| Crystal | Case | Theory | Outward dipole difference per cell, μ_final − μ_initial, between the surfaces after and before the step, with any gaseous product desorbed [e Å] |
|---|---|---|---|
| Si(100)-(2×1), with one F on each dimer atom | etch step (*Si)2(*SiF)Si• + CF3I(g) → (*Si)2(*SiF)SiI + CF3(g) (the dangling bond taking I from CF3I), 1.18 nm² cell | r2SCAN+rVV10 | 0.04 |